Calculated properties

| Compound | Symmetry | Method | Result |
|---|---|---|---|
| tetragonal intermetallic La4Mg3Ga | P4/mmm | DFT (r2SCAN) | number of electrons in occupied 5d states per La atom 2.6; DOS-weighted average of E − EF over occupied La 5d states -1.24 eV; number of electrons in occupied 4f states per La atom 0.1; DOS-weighted average of E − EF over occupied La 4f states -0.75 eV; number of electrons in occupied 4s states per Ga atom 1.2; DOS-weighted average of E − EF over occupied Ga 4s states -5.99 eV |
| tetragonal intermetallic Ca8La | I4/mmm | DFT (r2SCAN) | number of electrons in occupied 5d states per La atom 3.1; DOS-weighted average of E − EF over occupied La 5d states -0.68 eV; number of electrons in occupied 4f states per La atom 0.038 |
| trigonal Sc3AuCN | P-3m1 | DFT (r2SCAN) | number of electrons in occupied 3d states per Sc atom 1.7; DOS-weighted average of E − EF over occupied Sc 3d states -2.65 eV; number of electrons in occupied 5d states per Au atom 9.7; DOS-weighted average of E − EF over occupied Au 5d states -4.98 eV; number of electrons in occupied 2p states per C atom 3.5; DOS-weighted average of E − EF over occupied C 2p states -1.63 eV |
| Cs2CuNbTe4 | Fddd | r2SCAN+rVV10 | number of electrons in occupied 5p states per Cs atom 6.0; mean energy of the filled cesium 5p states measured from the valence band edge -8.81 eV; number of electrons in occupied 3d states per Cu atom 9.8; mean energy of the filled copper 3d states measured from the valence band edge -2.46 eV; number of electrons in occupied 4d states per Nb atom 4.2; mean energy of the filled niobium 4d states measured from the valence band edge -2.48 eV |